CrSbSe3 [Pnma], Zn substituting for Cr, 1 in 8; mBEEF; cell spin magnetic moment 20.01 μB; largest atomic spin magnetic moment 3.209 μB
Ga4Se3S [Pmn21], neutral Ga vacancy (site 1 of 4), 32-atom cell; r²SCANh (remark: doubtful); cell spin magnetic moment 0.500 μB; largest atomic spin magnetic moment 0.055 μB
Hf2Pt8AlNi5 [P1], far pair; DFT (r2SCAN) (remark: doubtful); cell spin magnetic moment 8.908 μB
ordered WS0.5Te1.5 [P-3m1], Nb at the W position (next to 6 Te), 25% Nb; r²SCAN+rVV10; cell spin magnetic moment 0.957 μB; largest atomic spin magnetic moment 0.505 μB
Rb2H2SeO2Cl4 [Cmc21], F at the O position (3-fold site), 1 in 8; r²SCAN+D3(BJ)-ATM; cell spin magnetic moment 1 μB; largest atomic spin magnetic moment 0.446 μB
wurtzite ZnTe [P63mc], Fe substituting for Zn, 12.5% Fe; DFT (r2SCAN); cell spin magnetic moment 4 μB; largest atomic spin magnetic moment 3.452 μB
Cd7Se6Te [R3m], Cu at the Cd position (site 5 of 7), 1 in 21; DFT (PBEsol) (remark: doubtful); cell spin magnetic moment 0.323 μB; largest atomic spin magnetic moment 0.072 μB
ilmenite-type ZnGeO3 [R-3], Nb at the Ge position, 25% Nb; PBEsol+U (remark: doubtful: the moment doesn't fit the electron count, so bands are partly filled on this k-mesh); cell spin magnetic moment 0.640 μB; largest atomic spin magnetic moment 0.242 μB
ordered In0.125Ga0.375Al0.5Se [P3m1], Pb at the Ga position (site 3 of 3), 1 in 9; r²SCAN+D3(BJ) (remark: doubtful); cell spin magnetic moment 0.262 μB; largest atomic spin magnetic moment 0.035 μB
MnHfF6 [Fm-3m], neutral Mn-on-Hf antisite, 32-atom cell; TASK; cell spin magnetic moment 23 μB; largest atomic spin magnetic moment 4.720 μB
hexagonal graphite (C), substitutional Co (site 1 of 2), 3.57% Co; r²SCANh (remark: doubtful); cell spin magnetic moment 0.500 μB; largest atomic spin magnetic moment 0.107 μB
scheelite YNbO4, Mn at the Nb position, 1 in 10; MS0; cell spin magnetic moment 2 μB; largest atomic spin magnetic moment 1.576 μB
Zn2CrAl3O8 [R-3m], neutral Al-on-Zn antisite, 28-atom cell; rev-vdW-DF2+U+SOC; cell spin magnetic moment 6.955 μB; largest atomic spin magnetic moment 3.464 μB; maximum absolute m_orb over all atomic sites 0.025 μB
CaSnF6 [Fm-3m], Ga at the Sn position, 1 in 4; BEEF-vdW; cell spin magnetic moment 1 μB; largest atomic spin magnetic moment 0.143 μB
BaTa2As2O11 [R-3m], Ge at the As position, 25% Ge; SCAN+rVV10; cell spin magnetic moment 1 μB
RbAgO2 [Pmmm], neutral Ag self-interstitial, 32-atom cell; DFT (PBEsol) (remark: doubtful: the moment doesn't fit the electron count, so bands are partly filled on this k-mesh); cell spin magnetic moment 0.852 μB; largest atomic spin magnetic moment 0.066 μB